First-principles data

Calculations on tetragonal Os$_{2}$Zr$_{3}$Mg [P4/mmm, No. 123] with r2SCAN+rVV10 yield a density of 10.12 g/cm³, an energy above competing phases of 48 meV/atom, a cohesive energy of 6.52 eV/atom and a states at Fermi level of 0.21 per eV per atom. With r2SCAN meta-GGA, we obtain for Ti3Re2Ag [P4/mmm] a density of 10.91 g/cm³, an energy above competing phases of 15 meV/atom, a cohesive energy of 5.65 eV/atom and a states at Fermi level of 0.74 per eV per atom. Calculations on rhombohedral CuGeAsS [R3m, No. 160] with r2SCAN meta-GGA yield a density of 5.04 g/cm³, an energy above competing phases of -18 meV/atom and a cohesive energy of 3.66 eV/atom. Calculations on triclinic ZrSc$_{7}$B$_{24}$O$_{48}$ [P1, No. 1] with r2SCAN meta-GGA yield a density of 2.62 g/cm³, an energy above competing phases of 62 meV/atom and a cohesive energy of 6.83 eV/atom.